DFT results

When rhombohedral InSiTe in R3̄m, no. 166 is calculated with G0W0 with spin-orbit coupling, the computed bandgap energy is 1.1 eV.